Computed values

α-GeTe (space group R3m) by optB86b-vdW => formation energy -0.10 eV per atom; vs measured: formation enthalpy -33.5 kJ/mol, or -0.174 eV/atom